Q: What does r2SCAN + spin-orbit coupling give for C12H9F3N2Si [P-1]?
A: The spin splitting of the valence band is 0.00 meV, the valence-band spin-splitting coefficient α is 0.00 eV Å, the conduction-band spin splitting Δ$_c$ is 0.00 meV and the conduction-band spin-splitting coefficient α is 0.00 eV Å.

Q: What does r2SCAN + spin-orbit coupling give for tetragonal double perovskite GaSr$_2$SbO$_6$?
A: The spin splitting of the valence band is 0.00 meV, the valence-band spin-splitting coefficient α is 0.00 eV Å, the conduction-band spin splitting Δ$_c$ is 0.00 meV and the conduction-band spin-splitting coefficient α is 0.00 eV Å.

Q: What does r2SCAN + spin-orbit coupling give for AcIn$_2$TlBr$_6$ [R3]?
A: The spin splitting of the valence band is 7 meV, the valence-band spin-splitting coefficient α is 0.16 eV Å and the conduction-band spin splitting Δ$_c$ is 190 meV.

Q: What does r2SCAN + spin-orbit coupling give for K2Na3GaBr6 [C2/m]?
A: The spin splitting of the valence band is 0.00 meV, the valence-band spin-splitting coefficient α is 0.00 eV Å, the conduction-band spin splitting Δ$_c$ is 0.00 meV and the conduction-band spin-splitting coefficient α is 0.00 eV Å.

Task: estimate the r2SCAN + spin-orbit coupling result for C24H27NO6 [P1].
Answer: spin splitting of the valence band 0.00 meV and conduction-band spin splitting Δ$_c$ 0.00 meV

Task: estimate the r2SCAN + spin-orbit coupling result for β-AlGaO$_3$.
Answer: spin splitting of the valence band 0.00 meV, valence-band spin-splitting coefficient α 0.00 eV Å, conduction-band spin splitting Δ$_c$ 0.00 meV and conduction-band spin-splitting coefficient α 0.00 eV Å

Task: estimate the r2SCAN + spin-orbit coupling result for ZrHfN$_2$I$_2$ [Pmm2].
Answer: spin splitting of the valence band 0.00 meV, valence-band spin-splitting coefficient α 0.06 eV Å, conduction-band spin splitting Δ$_c$ 0.00 meV and conduction-band spin-splitting coefficient α 0.07 eV Å

Q: What does r2SCAN + spin-orbit coupling give for SnP$_4$O$_{12}$ [Pbcn]?
A: The spin splitting of the valence band is 0.00 meV, the valence-band spin-splitting coefficient α is 0.00 eV Å, the conduction-band spin splitting Δ$_c$ is 0.00 meV and the conduction-band spin-splitting coefficient α is 0.00 eV Å.

Task: estimate the r2SCAN + spin-orbit coupling result for Hf$_2$ON$_2$ [P1].
Answer: spin splitting of the valence band 22 meV, conduction-band spin splitting Δ$_c$ 0.00 meV and conduction-band spin-splitting coefficient α 0.06 eV Å

Q: What does r2SCAN + spin-orbit coupling give for C$_{13}$H$_{10}$Br$_2$N$_2$ [C2/c]?
A: The spin splitting of the valence band is 0.00 meV, the valence-band spin-splitting coefficient α is 0.00 eV Å, the conduction-band spin splitting Δ$_c$ is 0.00 meV and the conduction-band spin-splitting coefficient α is 0.00 eV Å.

Task: estimate the r2SCAN + spin-orbit coupling result for Sn$_3$SrNa$_2$O$_8$ [R3m].
Answer: spin splitting of the valence band 0.00 meV and conduction-band spin splitting Δ$_c$ 0.00 meV

Q: What does r2SCAN + spin-orbit coupling give for CsF3NaRb [#11]?
A: The spin splitting of the valence band is 0.00 meV, the valence-band spin-splitting coefficient α is 0.00 eV Å, the conduction-band spin splitting Δ$_c$ is 0.00 meV and the conduction-band spin-splitting coefficient α is 0.00 eV Å.

Task: estimate the r2SCAN + spin-orbit coupling result for Ag$_2$CeBa$_2$S$_5$ [C2/m].
Answer: spin splitting of the valence band 0.00 meV, valence-band spin-splitting coefficient α 0.00 eV Å, conduction-band spin splitting Δ$_c$ 0.00 meV and conduction-band spin-splitting coefficient α 0.00 eV Å

Q: What does r2SCAN + spin-orbit coupling give for Cs2Au2Se3 [C2/c]?
A: The spin splitting of the valence band is 0.00 meV, the valence-band spin-splitting coefficient α is 0.00 eV Å, the conduction-band spin splitting Δ$_c$ is 0.00 meV and the conduction-band spin-splitting coefficient α is 0.00 eV Å.

Task: estimate the r2SCAN + spin-orbit coupling result for CrY$_6$O$_{12}$ [R$\bar{3}$].
Answer: spin splitting of the valence band 0.00 meV, valence-band spin-splitting coefficient α 0.00 eV Å, conduction-band spin splitting Δ$_c$ 0.00 meV and conduction-band spin-splitting coefficient α 0.00 eV Å

Task: estimate the r2SCAN + spin-orbit coupling result for InAgFr$_2$Br$_6$ [Fm$\bar{3}$m].
Answer: spin splitting of the valence band 0.00 meV, valence-band spin-splitting coefficient α 0.00 eV Å, conduction-band spin splitting Δ$_c$ 0.00 meV and conduction-band spin-splitting coefficient α 0.00 eV Å

Task: estimate the r2SCAN + spin-orbit coupling result for Sn$_4$Ca$_4$Sr$_3$ [Immm].
Answer: spin splitting of the valence band 0.00 meV, valence-band spin-splitting coefficient α 0.00 eV Å, conduction-band spin splitting Δ$_c$ 0.00 meV and conduction-band spin-splitting coefficient α 0.00 eV Å

Task: estimate the r2SCAN + spin-orbit coupling result for Ba2YHO3 [P4/nmm].
Answer: spin splitting of the valence band 0.00 meV, valence-band spin-splitting coefficient α 0.00 eV Å, conduction-band spin splitting Δ$_c$ 0.00 meV and conduction-band spin-splitting coefficient α 0.00 eV Å

Task: estimate the r2SCAN + spin-orbit coupling result for As$_2$Se$_3$ [Pnma].
Answer: spin splitting of the valence band 0.00 meV, valence-band spin-splitting coefficient α 0.00 eV Å, conduction-band spin splitting Δ$_c$ 0.00 meV and conduction-band spin-splitting coefficient α 0.00 eV Å

Task: estimate the r2SCAN + spin-orbit coupling result for Ga$_2$SrS$_4$ [I422].
Answer: spin splitting of the valence band 1 meV and conduction-band spin splitting Δ$_c$ 0.00 meV

Q: What does r2SCAN + spin-orbit coupling give for HfBa$_4$O$_6$ [R$\bar{3}$c]?
A: The spin splitting of the valence band is 0.00 meV, the valence-band spin-splitting coefficient α is 0.00 eV Å, the conduction-band spin splitting Δ$_c$ is 0.00 meV and the conduction-band spin-splitting coefficient α is 0.00 eV Å.

Task: estimate the r2SCAN + spin-orbit coupling result for Sb$_2$S$_3$O$_{12}$ [P2$_1$/c].
Answer: spin splitting of the valence band 0.00 meV, valence-band spin-splitting coefficient α 0.00 eV Å, conduction-band spin splitting Δ$_c$ 0.00 meV and conduction-band spin-splitting coefficient α 0.00 eV Å

Q: What does r2SCAN + spin-orbit coupling give for ordered Rb$_{0.2}$K$_{0.8}$Br [Immm]?
A: The spin splitting of the valence band is 0.00 meV, the valence-band spin-splitting coefficient α is 0.00 eV Å, the conduction-band spin splitting Δ$_c$ is 0.00 meV and the conduction-band spin-splitting coefficient α is 0.00 eV Å.

Q: What does r2SCAN + spin-orbit coupling give for Ga$_2$InAgBr$_8$ [P$\bar{3}$]?
A: The spin splitting of the valence band is 0.00 meV, the valence-band spin-splitting coefficient α is 0.00 eV Å, the conduction-band spin splitting Δ$_c$ is 0.00 meV and the conduction-band spin-splitting coefficient α is 0.00 eV Å.